Simulation summary

## Q³ α-cristobalite SiO<sub>2</sub>(101) surface (4.9 SiOH nm⁻²), band of the Si-O stretch of OH bonded to Si (mixed with the motion of the slab's own bonds; bend of OH bonded to Si; the higher in wavenumber of 2 such; one mode per cell) at the reacting site before the step B-O-H* + Hf(NMe2)4 → B-O-Hf(NMe2)3* + HNMe2 (earlier: BCl3 binds at O-H and loses Cl as HCl, then H2O replaces the grafted group's Cl with OH, releasing HCl (twice)), 1.6 nm² cell
PBEsol results
remark: not checked against measurements
IR intensity per cell with the field normal to the surface: 1.9 km/mol